Simulation summary

When the gas-phase reaction Ir(Me-amd)(chd) → Ir(Me-amd) + chd (Me-amd: N,N'-dimethylacetamidinato, chd: 1,3-cyclohexadiene) is calculated with a collision-limit estimate on PBE0-D3(BJ) (remark: not checked against measurements), the log10(k∞,max/s⁻¹) at 200 °C is -25.2, the log10(k∞,max/s⁻¹) at 300 °C is -17.1 and the log10(k∞,max/s⁻¹) at 400 °C is -11.5.

We ran a collision-limit estimate on r²SCAN-D4//PBE0-D3(BJ) on the gas-phase reaction TaCl4Br → TaCl3Br + Cl (remark: not checked against measurements) and found that its log10(k∞,max/s⁻¹) at 200 °C is -22.3, its log10(k∞,max/s⁻¹) at 300 °C is -15.4 and its log10(k∞,max/s⁻¹) at 400 °C is -10.5.

We ran a collision-limit estimate on ωB97M(2)//PBE0-D3(BJ) on the gas-phase reaction BiCl2I → BiCl2 + I (remark: not checked against measurements) and found that its log10(k∞,max/s⁻¹) at 200 °C is -4.9, its log10(k∞,max/s⁻¹) at 300 °C is -1.2 and its log10(k∞,max/s⁻¹) at 400 °C is 1.4.

When the gas-phase reaction In(nPr)Cl2 → InCl2 + nPr is calculated with a collision-limit estimate on ωB97M-V//PBE0-D3(BJ) (remark: not checked against measurements), the log10(k∞,max/s⁻¹) at 200 °C is -8.5, the log10(k∞,max/s⁻¹) at 300 °C is -3.6 and the log10(k∞,max/s⁻¹) at 400 °C is -0.1.

We ran a collision-limit estimate on CCSD(T)//PBE0-D3(BJ) on the gas-phase reaction Pd(CO)4 → Pd(CO)3 + CO (remark: not checked against measurements; at the collision or kT/h limit) and found that its log10(k∞,max/s⁻¹) at 200 °C is 13.0 and its log10(k∞,max/s⁻¹) at 300 °C is 13.1.

We ran a collision-limit estimate on CCSD(T)//PBE0-D3(BJ) on the gas-phase reaction Ga(OH) → Ga + OH (remark: not checked against measurements) and found that its log10(k∞,max/s⁻¹) at 200 °C is -34.6, its log10(k∞,max/s⁻¹) at 300 °C is -25.9 and its log10(k∞,max/s⁻¹) at 400 °C is -19.7.

We ran a collision-limit estimate on ωB97M-V//PBE0-D3(BJ) on the gas-phase reaction Ni(MeCp)2 → Ni(MeCp) + MeCp (remark: not checked against measurements; unsure, as CCSD(T) disagrees) and found that its log10(k∞,max/s⁻¹) at 200 °C is -16.8, its log10(k∞,max/s⁻¹) at 300 °C is -10.4 and its log10(k∞,max/s⁻¹) at 400 °C is -5.9.

When the gas-phase reaction Si(NMe2)3(OPh) → Si(NMe2)3 + OPh is calculated with a collision-limit estimate on ωB97M(2)//PBE0-D3(BJ) (remark: not checked against measurements), the log10(k∞,max/s⁻¹) at 200 °C is -28.6, the log10(k∞,max/s⁻¹) at 300 °C is -20.0 and the log10(k∞,max/s⁻¹) at 400 °C is -13.9.

When the gas-phase reaction PdCl2(tmeda) → PdCl(tmeda) + Cl (tmeda: tetramethylethylenediamine) is calculated with a collision-limit estimate on ωB97M-V//PBE0-D3(BJ) (remark: not checked against measurements), the log10(k∞,max/s⁻¹) at 200 °C is -17.3, the log10(k∞,max/s⁻¹) at 300 °C is -11.1 and the log10(k∞,max/s⁻¹) at 400 °C is -6.8.

When the gas-phase reaction TiI2 → TiI + I is calculated with a collision-limit estimate on r²SCAN-D4//PBE0-D3(BJ) (remark: not checked against measurements), the log10(k∞,max/s⁻¹) at 200 °C is -21.2, the log10(k∞,max/s⁻¹) at 300 °C is -14.7 and the log10(k∞,max/s⁻¹) at 400 °C is -10.1.

When the gas-phase reaction AlMe2(OEt) → AlMe(OEt) + Me is calculated with a collision-limit estimate on r²SCAN-D4//PBE0-D3(BJ) (remark: not checked against measurements), the log10(k∞,max/s⁻¹) at 200 °C is -17.2, the log10(k∞,max/s⁻¹) at 300 °C is -11.0 and the log10(k∞,max/s⁻¹) at 400 °C is -6.7.

When the gas-phase reaction AlMe2(tBu) → AlMe2 + tBu is calculated with a collision-limit estimate on ωB97M(2)//PBE0-D3(BJ) (remark: not checked against measurements), the log10(k∞,max/s⁻¹) at 200 °C is -13.7, the log10(k∞,max/s⁻¹) at 300 °C is -8.0 and the log10(k∞,max/s⁻¹) at 400 °C is -4.0.

When the gas-phase reaction ZrCp2(NH2)2 → ZrCp2(NH2) + NH2 is calculated with a collision-limit estimate on r²SCAN-D4//PBE0-D3(BJ) (remark: not checked against measurements), the log10(k∞,max/s⁻¹) at 200 °C is -17.1, the log10(k∞,max/s⁻¹) at 300 °C is -11.0 and the log10(k∞,max/s⁻¹) at 400 °C is -6.8.

When the gas-phase reaction RuCl2 → RuCl + Cl is calculated with a collision-limit estimate on CCSD(T)//PBE0-D3(BJ) (remark: not checked against measurements; spin-orbit coupling is treated only roughly; the program warned about an electronic state), the log10(k∞,max/s⁻¹) at 200 °C is -28.3, the log10(k∞,max/s⁻¹) at 300 °C is -20.5 and the log10(k∞,max/s⁻¹) at 400 °C is -15.0.

We ran a collision-limit estimate on ωB97M(2)//PBE0-D3(BJ) on the gas-phase reaction GaMe2(OSiH3) → GaMe(OSiH3) + Me (remark: not checked against measurements) and found that its log10(k∞,max/s⁻¹) at 200 °C is -17.2, its log10(k∞,max/s⁻¹) at 300 °C is -11.0 and its log10(k∞,max/s⁻¹) at 400 °C is -6.7.

We ran a collision-limit estimate on ωB97M(2)//PBE0-D3(BJ) on the gas-phase reaction AlMe2(acac) → AlMe(acac) + Me (acac: acetylacetonato) (remark: not checked against measurements) and found that its log10(k∞,max/s⁻¹) at 200 °C is -22.6, its log10(k∞,max/s⁻¹) at 300 °C is -15.4 and its log10(k∞,max/s⁻¹) at 400 °C is -10.4.